Simulation summary

## reaction cyclo[CCHCHCHCH]* → cyclo[CCCHCHCH]* + H* on Si-terminated TaSi2(10-12)
harmonic transition-state theory on optB88-vdW//rev-vdW-DF2 results
remark: the same calculation in rev-vdW-DF2 missed its lab check on barriers; the surface itself rearranges
lg(k_rev/s⁻¹) at 300 °C, site-normalised, unit coverages: 4.0

## aqueous conversion of [Cu(C3H3O4)(H2O)2] (trigonal planar, singlet, ligand bound by 1 carboxyl O, protonated at carboxyl O) to [Cu(C3H3O4)(H2O)3] (tetrahedral, singlet, ligand bound by 1 carboxyl O, protonated at carboxyl O), balanced by liquid water; ligand, in any protonation state: malonate
ωB97M-V/SMD//B3LYP-D4 with 12 explicit outer waters and a learned potential's vibrations results
remark: not checked against measurements; unsure by about 10 kJ/mol
standard-state Gibbs free energy change (25 °C): 1.0 kJ/mol

## Hf2Pd [I4/mmm, tetragonal], r2SCAN structure
r2SCAN meta-GGA results
average carrier speed at the Fermi level: 5.57 ×10⁵ m/s

## CoAl (cobalt aluminide) [Pm-3m, cubic], one F atom captured by the Al monovacancy, F next to 4 Al and 1 Co, one Co atom moved from its own site to a site of Al, including the vacancy's formation, F taken from HF with release of H2, removed Al referred to the pure element
PBEsol on rescaled r2SCAN geometries results
remark: not checked against measurements; run without spin, though r2SCAN would give the crystal moments; run without spin, though it lies lower with spin
E_sol (no ZPE): 4.55 eV
energy of dissolution (r2SCAN ZPVE included): 4.47 eV

## CN adsorbate on the (101) surface of α-cristobalite SiO2 with a single silanol coverage of 4.9 per nm², coverage 0.61 per nm², intact
r2SCAN+rVV10 results
remark: at best metastable, as a reacted form is lower in r2SCAN+rVV10
adsorption-induced deformation energy of the surface: 0.28 eV
distortion energy of the adsorbate, E_dist,ads: 0.00 eV
adsorbate-surface interaction energy E_int at the adsorbed geometry: -0.89 eV
dispersion component of the adsorption energy from the nonlocal correlation functional: -0.09 eV
ZPE change on adsorption: 0.05 eV
highest harmonic vibrational frequency of the adsorbate: 2164 cm⁻¹

## GaAs (gallium arsenide) [F-43m, cubic], in tension along [100], other stresses relaxed
HSE06 on r2SCAN geometries results
remark: on a coarse k-mesh that may miss the band edges
band gap at the r2SCAN maximum stress: 0.00 eV

## C (carbon) [Fd-3m, cubic], substitutional Cu, charge -2, spin 1/2, about Cs symmetry, nucleus: C with 4 C at 1.52 to 1.55 Å, 3.88 Å from the atom with the most spin
DD-PBE0 on HSE06 geometries results
isotropic ¹³C hyperfine coupling constant: 8.46 MHz
¹³C anisotropic hyperfine parameter b (A∥ = a + 2b): 0.97 MHz
∫(ρ↑ − ρ↓) dV over the atom's Voronoi cell: 0.007 electrons

## hydrogenated amorphous silicon carbide (SiC:H) with 42% H (modelled as Si40C44H60), one N2 molecule, at one cell's lowest site, centred 2.08 Å from the nearest atom of the undisturbed glass, closest contact N to H 2.01 Å, at rest
r2SCAN+rVV10 results
remark: the glass is a bond-switching model
net Bader charge on the molecule: -0.07 e
intramolecular bond distance: 1.115 Å
maximum atomic displacement of the glass: 0.18 Å
deformation energy of the glass: 0.11 eV